Simulation summary

At the r2SCAN+rVV10 level, the reaction H* → H(g) (desorption of a radical) at a surface In atom on otherwise clean InP(001)-2×4 with mixed dimers (a neighbouring P bears nothing, 2.77 nm² cell) shows a length of the In-H bond before it breaks of 1.74 Å.